Q: What does r2SCAN give for MgGeN2 (R-3m)?
A: The electron band mass is 0.40 m0.

Task: estimate the HLE16 result for BaGaTaO5 (C2/c).
Answer: electron band mass 1.03 m0

Q: What does mBJ give for CdHe2SnF6 (Fm-3m)?
A: The electron band mass is 0.65 m0.

Task: estimate the PBEsol result for BaCdOSe (P63mc).
Answer: electron band mass 0.19 m0

Q: What does LDA give for Al3BSbAs3 (Amm2) (remark: doubtful)?
A: The electron band mass is 0.24 m0.

Q: What does TASK give for Sb4S5 (P2_1) (remark: doubtful)?
A: The electron band mass is 1.15 m0.

Q: What does rev-vdW-DF2 give for InGeAsS (P3m1)?
A: The electron band mass is 0.24 m0.

Q: What does r²SCAN+SOC give for Na2TlPSe4 (I-42m)?
A: The electron band mass is 1.53 m0.

Task: estimate the r2SCAN result for BaCdOPo (P63mc).
Answer: electron band mass 0.13 m0

Q: What does GAM give for Na2AgTlCl6 (R3)?
A: The electron band mass is 0.59 m0.

Q: What does PBEsol give for MgAgAsO4 (Cmcm)?
A: The electron band mass is 0.32 m0.

Task: estimate the optB88-vdW result for LiAgZnSiSe4 (I-4).
Answer: electron band mass 0.18 m0

Q: What does HSE06+D3(BJ) give for InAl3TeSe3 (Cm) (remark: doubtful)?
A: The electron band mass is 0.35 m0.

Task: estimate the LDA result for Mg2PbS3 (P-3m1).
Answer: electron band mass 0.38 m0

Task: estimate the PBEsol result for LiNbRhGa (F-43m).
Answer: electron band mass 0.27 m0

Q: What does PBEsol give for TlMgAlI2Br4 (C2)?
A: The electron band mass is 0.69 m0.

Task: estimate the vdW-DF3-opt1 result for Sr3ZnN2O (P4/mmm).
Answer: electron band mass 0.54 m0

Q: What does r²SCAN+D3(BJ) give for Y4O4IBr3 (Cm)?
A: The electron band mass is 1.21 m0.

Q: What does HSE06+D3(BJ) give for Pt2BrCl5I2 (Cm) (remark: doubtful)?
A: The electron band mass is 0.50 m0.

Task: estimate the r2SCAN result for KNaTe (P-62m).
Answer: electron band mass 0.24 m0

Task: estimate the vdW-DF result for CdIn2PbCl6 (R3).
Answer: electron band mass 0.48 m0

Q: What does r²SCAN-L give for IrPTe (Pmn2_1)?
A: The electron band mass is 0.46 m0.

Task: estimate the rev-vdW-DF2 result for ordered In0.6Al0.4P (I-4m2).
Answer: electron band mass 0.11 m0

Q: What does AK13 give for CdPbO3 (R-3)?
A: The electron band mass is 0.17 m0.

Q: What does mTASK give for Cs2KH6N3 (Cm)?
A: The electron band mass is 0.51 m0.

Q: What does r2SCAN give for NaH2SI (Pmma)?
A: The electron band mass is 0.36 m0.

Task: estimate the SOGGA result for Sr3Ga3Ge2SbO14 (P321).
Answer: electron band mass 0.36 m0

Task: estimate the PBEsol result for Ba3P2O2S6 (P-3m1).
Answer: electron band mass 0.49 m0

Task: estimate the AM05 result for MgCr2SnO6 (R3).
Answer: electron band mass 1.82 m0

Task: estimate the BLYP result for Rb2PdF6 (P-3m1) (remark: doubtful).
Answer: electron band mass 5.21 m0

Q: What does LDA (VWN) give for KAgF2 (P6_3/mmc)?
A: The electron band mass is 0.54 m0.

Task: estimate the r2SCAN result for K2Y2SeS3 (Cm) (remark: doubtful).
Answer: electron band mass 0.69 m0